{"compound": "orthorhombic Sc5Cu2In4", "space_group": "Pbam", "method": "Meep, on r²SCAN", "wire-grid polarizer extinction ratio at 365 nm [dB]": 25.2, "WGP transmission T (λ = 365 nm) [%]": 65}